DFT results

Q: What does HSE06+D3 give for CsKWS₄ [Pnma, no. 62]?
A: The net magnetic moment μ is 0.00 μB/atom.

Q: What does HSE06+D3 give for Li2CdSiTe4 [C2/m]?
A: The net magnetic moment μ is 0.00 μB/atom.